{"compound": "ferroelectric orthorhombic ZrO2 (100) surface", "system": "13.3 Å thick film", "method": "r2SCAN+rVV10", "γ_surf [J/m^2]": 1.76, "lab value": "ZrO2 (monoclinic, P21/c): mean surface energy 2.9 J/m² (surface enthalpy, hydrated surface, averaged over facets, calorimetry on nanoparticles)"}
{"compound": "LiAu3", "space_group": "Pm-3m", "system": "(111) surface, 6.9 Å film", "method": "SevenNet-l3i5 (machine-learned potential)", "γ_surf [J/m^2]": 0.59}
{"compound": "hexagonal NbSi2 (0001) surface", "system": "8.8 Å thick film", "method": "PET-OMAD-S (machine-learned potential)", "γ_surf [J/m^2]": 2.13}
{"compound": "gamma′-AlNi3 (111) surface", "system": "6.1 Å thick film", "method": "optB88-vdW", "remark": "doubtful: it includes the strain energy of another functional's geometry", "γ_surf [J/m^2]": 2.23}
{"compound": "B1 NaI (110) surface", "system": "9.0 Å thick film", "method": "PET-OMat-S+D3(BJ) (machine-learned potential)", "γ_surf [J/m^2]": 0.32}
{"compound": "WC-type NbN", "space_group": "P-6m2", "system": "(11-20) surface, 7.4 Å film", "method": "GGA-PBE", "γ_surf [J/m^2]": 2.84}
{"compound": "cubic AlMn2Ta (110) surface", "space_group": "Fm-3m", "system": "8.4 Å thick film", "method": "SevenNet-l3i5 (machine-learned potential)", "γ_surf [J/m^2]": 1.91}
{"compound": "monoclinic TiHfSi2 (010) surface", "space_group": "P21/m", "system": "5.6 Å thick film", "method": "GGA-PBE", "γ_surf [J/m^2]": 1.82}
{"compound": "MnP-type PtSi (100) surface", "system": "13.9 Å thick film", "method": "revPBE", "remark": "doubtful: it includes the strain energy of another functional's geometry", "γ_surf [J/m^2]": 1.26}
{"compound": "hexagonal TaS (11-20) surface", "space_group": "P-6m2", "system": "4.9 Å thick film", "method": "BLYP", "remark": "doubtful: it includes the strain energy of another functional's geometry", "γ_surf [J/m^2]": 0.44}
{"compound": "orthorhombic GeSiO4 (010) surface", "space_group": "Pmn21", "system": "8.7 Å thick film", "method": "rev-vdW-DF2", "remark": "doubtful: it includes the strain energy of another functional's geometry", "γ_surf [J/m^2]": 1.00}
{"compound": "L12 AuCu3 (111) surface", "system": "8.6 Å thick film", "method": "optB86b-vdW", "remark": "doubtful: it includes the strain energy of another functional's geometry", "γ_surf [J/m^2]": 1.41}
{"compound": "orthorhombic Ti3CN2 (001) surface", "space_group": "Immm", "system": "13.5 Å thick film", "method": "r²SCAN", "remark": "doubtful: it includes the strain energy of another functional's geometry", "γ_surf [J/m^2]": 2.85}
{"compound": "tetragonal TiBa2O4 (001) surface", "space_group": "I4/mmm", "system": "13.5 Å thick film", "method": "GGA-PBE", "γ_surf [J/m^2]": 0.34}
{"compound": "Ga3Al2Sb5", "space_group": "Imm2", "system": "(100) surface, 6.5 Å film", "method": "GGA-PBEsol", "γ_surf [J/m^2]": 0.62}
{"compound": "Li2ZnGe", "space_group": "F-43m", "system": "(110) surface, 10.8 Å film", "method": "GGA-PBEsol", "γ_surf [J/m^2]": 0.76}
{"compound": "orthorhombic Ga3As2Sb (010) surface", "space_group": "Imm2", "system": "12.3 Å thick film", "method": "PBEsol+D3(BJ)", "remark": "doubtful: it includes the strain energy of another functional's geometry", "γ_surf [J/m^2]": 0.99}
{"compound": "Ag (001) surface", "system": "10.3 Å thick film", "method": "GGA-PBEsol", "γ_surf [J/m^2]": 1.10, "lab value": "Ag (Fm-3m): mean surface energy 1.14 J/m²"}
{"compound": "orthorhombic ZnHg2Te3 (100) surface", "space_group": "Imm2", "system": "9.1 Å thick film", "method": "revPBE+D3(BJ)", "remark": "doubtful: it includes the strain energy of another functional's geometry", "γ_surf [J/m^2]": 0.38}
{"compound": "monoclinic WAs2 (100) surface", "space_group": "C2/m", "system": "16.0 Å thick film", "method": "r²SCAN", "remark": "doubtful: it includes the strain energy of another functional's geometry", "γ_surf [J/m^2]": 1.22}
{"compound": "AgCuZn2", "space_group": "P4/mmm", "system": "(110) surface, 8.5 Å film", "method": "WC", "γ_surf [J/m^2]": 1.55}
{"compound": "trigonal ZnHgMgTe3 (11-20) surface", "space_group": "P3m1", "system": "4.5 Å thick film", "method": "PBE+D3", "remark": "doubtful: it includes the strain energy of another functional's geometry", "γ_surf [J/m^2]": 0.31}
{"compound": "NbW", "space_group": "Cmme", "system": "(010) surface, 9.1 Å film", "method": "GGA-PBEsol", "γ_surf [J/m^2]": 2.96}
{"compound": "L12 Ag3Mg", "space_group": "Pm-3m", "system": "(111) surface, 4.8 Å film", "method": "PBE+D3(BJ)", "remark": "doubtful: it includes the strain energy of another functional's geometry", "γ_surf [J/m^2]": 1.22}